surface-hydroxylated bixbyite-structured In2O3(111) bearing 3.4 bridge-bonded OH per nm², W atom (in F5W; bonded to 5 F, and to O of the surface) of the adsorbed product of the step O-H* + WF6 → O-WF5* + HF, coverage 0.56 per nm²
functional: r2SCAN ΔSCF on r2SCAN+rVV10 geometries
remark: not checked against measurements; the product may have lower forms; less sure, as electrons probably drifted into a level that the hole pulls down; less sure for a transition metal in a compound
ΔBE(W 4f7/2) vs. gas-phase WF6 (reference W bonded to 6 F): -4.70 eV
final-state component ΔE_final of the W 4f7/2 shift from W bonded to 6 F in WF6 gas: -2.49 eV

C-type lanthanum oxide, boron atom occupying an oxygen lattice site (B_O)
functional: r2SCAN
B–O nearest-neighbour bond length for charge +2: 1.39 Å
Δr(B) from the lattice site, q = +2: 2.51 Å
B–O nearest-neighbour bond length for charge 0: 1.44 Å
Δr(B) from the lattice site, q = 0: 1.93 Å
B–O nearest-neighbour bond length for charge -1: 1.55 Å
Δr(B) from the lattice site, q = -1: 1.92 Å

a shorted capacitor of polar (Pca21) HfO2 (001) between IrAl(110) electrodes, 8 cation planes thick, CsCl-type IrAl strained to fit the film, abrupt single-domain model, polarization counted from cubic fluorite, polarized from bottom to top, with one O moved from the film's outermost layer into the electrode at the bottom interface, one per 79 Å², neutral cell
functional: PBEsol on r2SCAN+rVV10 geometries
remark: the same calculation in r2SCAN+rVV10 missed its lab check
energy cost of moving the O atom from the film into the electrode: 3.25 eV

Rh(C2H4)2Cp adsorbed on Rh(100)
functional: r2SCAN+rVV10//rev-vdW-DF2
remark: the same calculation in rev-vdW-DF2 missed its lab check on binding energies; an adsorbate's ring lies on the surface, and has nearly left its metal; some starts fell apart, so it may be short-lived
ΔG of adsorption at 200 °C and a pressure of 10 Pa, harmonic adsorbate model: -2.80 eV
ΔG of adsorption at 300 °C and a pressure of 10 Pa, harmonic adsorbate model: -2.52 eV
ΔG of adsorption at 400 °C and a pressure of 10 Pa, harmonic adsorbate model: -2.23 eV

amorphous GaZnO_x (Ga/Zn = 1/5), O atom (bonded to 1 Ga and 3 Zn; 3.11 Å from the defect) at interstitial H (charge -1; as a hydroxyl; nearest metals Zn at 2.4 Å, Zn at 2.5 Å, Zn at 2.5 Å, Zn at 2.8 Å and Zn at 3.1 Å)
functional: r2SCAN
remark: not checked against measurements; a learned potential made the glass; it may ionize in a larger cell; metals trap two of the electrons, and in HSE06 such forms are almost never as stable as charge +1; without the cell's charged background, about 0.2 eV higher per unit of positive charge; with the core hole its sign may differ
initial-state O 1s core-level binding energy shift relative to the O average in the defect-free film: 0.32 eV
initial-state ΔBE(O 1s) vs. the same atom without the defect: -0.02 eV

the reaction W(C6H6)2(g) + 9 CH3OH(g) → W(s) + 9 CO(g) + 12 CH4(g)
functional: ωB97M(2) with measured sublimation enthalpies
remark: the same calculation in ωB97M-V missed its lab check
ΔHr at 298 K: -4.42 eV

α-cristobalite SiO2(101) with 4.9 single silanols per nm², reaction O-H* + SiI4 → O-SiI3* + HI (first ligand exchange), 1.63 nm² cell
functional: HSE06-D3(BJ)//r2SCAN+rVV10 with a ωB97M-V cluster correction
remark: r2SCAN+rVV10 missed its lab check on barriers
Ea (from the adsorbed state): 1.11 eV
barrier height measured from the separated reactants: 0.24 eV
reverse activation energy relative to the adsorbed products: 1.46 eV
overall energy barrier including desorption (largest rise from any state to a subsequent one): 1.11 eV

Al3Ir (P6_3/mmc, No. 194), freestanding 0.64 nm (11-20) film, 3 atomic layers, 300 K, current along [1-100]
functional: r2SCAN
remark: not checked against measurements
width-normalised ballistic conductance for a chemical potential shift of -0.2 eV: 4.04 G₀/nm
width-normalised ballistic conductance for a chemical potential shift of -0.1 eV: 4.23 G₀/nm
width-normalised ballistic conductance for a chemical potential shift of +0.1 eV: 4.26 G₀/nm
width-normalised ballistic conductance for a chemical potential shift of +0.2 eV: 3.94 G₀/nm

a-In–Ga–Zn–O with cation ratio In:Ga:Zn = 5:1:6, Zn atom (with a share of the trapped electrons; neighbours O at 1.95, 1.97 and 2.12 Å; nearest metal Zn at 2.60 Å; 1.74 Å from the defect) at an O vacancy (charge 0; the missing O was bonded to 4 Zn; nearest metals Zn at 1.5 Å, Zn at 1.6 Å, Zn at 1.7 Å, Zn at 2.9 Å and Zn at 3.2 Å)
functional: LAK ΔSCF on r2SCAN geometries
remark: not checked against measurements; a learned potential made the glass
ΔBE(Zn 2p) relative to the Zn mean in the defect-free film: -0.32 eV

2H-tungsten diselenide (P6_3/mmc, No. 194), pair made of a chlorine atom occupying a selenium lattice site and a hydrogen interstitial defect (Cl_Se–H_i), 2H polytype, at the measured lattice, charge 0, Cs symmetry, local vibrational mode: the 3rd highest of 3, a bend or wag of H across its bonds to W and Cl
functional: PBEsol
ω_harm: 605 cm^-1

a-In–Ga–Zn–O with cation ratio In:Ga:Zn = 1:3:2, Ga atom (bonded to 4 O; 3.10 Å from the defect) at an O vacancy (charge +2; the missing O was bonded to 2 Ga; nearest metals Ga at 1.6 Å, Ga at 2.7 Å, Zn at 2.8 Å, Ga at 3.1 Å and In at 3.5 Å)
functional: r2SCAN
remark: not checked against measurements; a learned potential made the glass; includes a lasting rearrangement of the glass; without the cell's charged background, about 0.2 eV higher per unit of positive charge; with the core hole its sign may differ
initial-state Ga 1s core-level binding energy shift relative to the Ga average in the defect-free film: -0.04 eV
initial-state ΔBE(Ga 1s) vs. the same atom without the defect: 0.01 eV

bare Cu(111) slab, one impact of a neutral 50 eV Ar atom, incident at 75° from the normal, on a line that passes 1.76 Å from Cu at the top and 1.16 Å from Cu at the top, slab at 0 K, depths below the host's highest atom, negative above it
functional: r2SCAN molecular dynamics
remark: one trajectory, not a mean
projectile depth in the 145.6 fs snapshot: -4.08 Å

an In dangling bond (backed by two P and one O) with added OH near the interface of HfO2 on In-terminated InP(001), 1.0 Å into the InP from interface 2, the lower cation-terminated (001) face of InP against HfO2
functional: HSE06
remark: one site in one model; shallow levels aren't counted; a lower structure may be missing; the passivant also bonds to other atoms; its depth differs with its charge
q (E_VBM ≤ EF ≤ E_CBM, InP): 0.00 e

Ni2Al3 (P-3m1), Mn migration by the vacancy mechanism, on Al's site, paired with a vacancy of Al, rich limits set by the pure elements or spontaneous vacancies, ignoring other compounds
functional: r2SCAN
remark: this method missed its lab check; an upper bound; diffusion in real samples may be far faster
Ni-rich activation energy for diffusion via equilibrium vacancies: 2.88 eV
Al-rich activation energy for diffusion via equilibrium vacancies: 3.94 eV

ZB gallium arsenide, pair made of a gallium antisite on the arsenic site and a silicon atom occupying an arsenic lattice site (Ga_As–Si_As), in its lowest form at each charge
functional: HSE06
remark: the spin is unsure; it may have changed its form
defect level (0/-1) above Ev with -2% biaxial strain in the (001) plane, in the energetically preferred orientation: 0.311 eV

AlH(CH3)2 adsorbed on Al/Rh-terminated RhAl(110) precovered with 7.9 CH3 per nm², 1.01 nm² cell
functional: rev-vdW-DF2
remark: this method missed its lab check on clean surfaces
adsorbate binding energy (negative = attractive): -0.50 eV

O/4H-SiC(11-20) at 14.9 O per nm², starting from the bare surface, 1.07 nm² cell
functional: rev-vdW-DF2//r2SCAN+rVV10
remark: a lower structure may exist; a rebuilt layer, which a real surface needn't reach; r2SCAN+rVV10 missed its lab check on level shifts
ΔV_vac relative to the unmodified surface, referenced to the bulk-like potential in the slab interior: 0.78 eV

amorphous Ga-Zn oxide (Ga:Zn = 1:1), O atom (bonded to 1 Ga and 2 Zn; to 2 Ga and 2 Zn without the defect; 3.22 Å from the defect) at an O vacancy holding two H (charge +2; as one H on metal and a hydroxyl; the missing O was bonded to 1 Ga and 2 Zn; nearest metals Ga at 1.7 Å, Zn at 2.1 Å, Zn at 2.1 Å, Zn at 2.9 Å and Zn at 3.8 Å)
functional: LAK on r2SCAN geometries
remark: such values missed their lab check; a learned potential made the glass
¹⁷O quadrupole coupling C_Q (eQV_zz/h): 3.81 MHz

CoSi2(001)/Pca2_1-Hf0.5Zr0.5O2(001)/CoSi2(001) junction in short circuit with Si termination of both electrodes, 8 cation planes thick, ordered alloy, fluorite-type CoSi2 strained to fit the film, abrupt single-domain model, polarization counted from cubic fluorite, with 1/2 O added for each outermost cation at its top interface, polarized away from the top interface
functional: LDA on r2SCAN+rVV10 geometries
remark: not checked against measurements; the electrode is strained by up to 5.1%
out-of-plane electric field in the film (negative when opposite to the polarization): -4.1 MV/cm

zircon-type hafnium silicate, pair made of a silicon antisite on the hafnium site and the oxygen vacancy (Si_Hf–V_O), charge -2, atom: Si with 3 O at 1.89 to 2.02 Å, part of the defect
functional: r2SCAN
ground-state Bader charge of Si: 1.71 e
change in Si Bader charge relative to the perfect crystal: -1.48 e

aqueous Ge(OH)-OGeOH + HF + H3O⁺ reaction (Ge–O cleavage, GeO cluster model), 3 further explicit waters, etchant at 1 mol/L, its parts already together, associative path
functional: ωB97M-V/C-PCM//B3LYP-D4
remark: this method missed its lab check; no saddle was found, so a constrained structure stands in for it
Gibbs free energy of the first transition state (Ge-O bond formation) relative to the separated reactants at 25 °C: 16.6 kJ/mol

amorphous InGaZnO4 cooled from the melt at 3 K/ps, Ga atom (bonded to 4 O; to 5 O without the defect; 2.75 Å from the defect) at an O vacancy with one H 3.7 Å away (charge -1; as H on metal; the missing O was bonded to 1 In, 1 Ga and 2 Zn; the metals nearest to the vacant site are Ga at 1.2 Å, Ga at 1.7 Å, Ga at 2.8 Å, Zn at 3.0 Å and In at 3.3 Å)
functional: r2SCAN
remark: not checked against measurements; a learned potential made the glass; it may ionize in a larger cell; metals trap two of the electrons, and in HSE06 such forms are almost never as stable as charge +1; without the cell's charged background, about 0.2 eV higher per unit of positive charge; with the core hole its sign may differ
initial-state Ga 1s core-level binding energy shift relative to the Ga average in the defect-free film: -0.01 eV
initial-state ΔBE(Ga 1s) vs. the same atom without the defect: 0.07 eV

SiCl3/SiCl-covered δ-Ni2Si(100) (b < a < c, Ni-terminated, 3.8 SiCl/nm²), 1.05 nm² cell
functional: optB88-vdW//rev-vdW-DF2
remark: the same calculation in rev-vdW-DF2 missed its lab check on clean surfaces
formation energy relative to HCl(g), SiH4(g) and H2(g): -4.15 eV
shift in adsorption energy vs. the clean surface (positive if weaker): -0.12 eV

hydroxyl-terminated alpha-Al2O3(1-102) with 4.1 terminal and 4.1 bridging OH groups per square nanometer, surface O atom (bonded to 2 H and Al; accepting an H bond from O, donating an H bond to O; 0.2 Å above the adsorbate-free surface's top heavy atom) beside reacted HBr (split into Br (on Al) and H (on O)), coverage 0.82 per nm²
functional: r2SCAN ΔSCF on r2SCAN+rVV10 geometries
remark: its lab check passed, but had no case like this; other products may be lower
O 1s binding energy (referenced to the vacuum level of the adsorbate-free surface, calibrated to one measured line): 538.93 eV
O 1s binding energy shift relative to the substrate peak: 3.11 eV
initial-state contribution to the O 1s core-level shift relative to the substrate peak: 1.92 eV
O 1s XPS shift due to final-state effects, measured from the substrate's own peak: 1.19 eV